* Ga4As3Sb in R3m: GFN1-xTB (tight binding) softest optical mode frequency at q = 0 (negative if unstable) 26.94 1/cm
* L12 TaCo3, biaxial ε∥ = +2.4%, (111) plane: DFT (r2SCAN) softest optical mode frequency at q = 0 (negative if unstable) 160.9 1/cm
* SnI2 in P3m1: r²SCAN+rVV10 softest optical mode frequency at q = 0 (negative if unstable) 14.55 1/cm
* Sn2Ge2STe3 in R3m, biaxial ε∥ = +1.5%, (0001) plane: DFT (r2SCAN) softest optical mode frequency at q = 0 (negative if unstable) 35.66 1/cm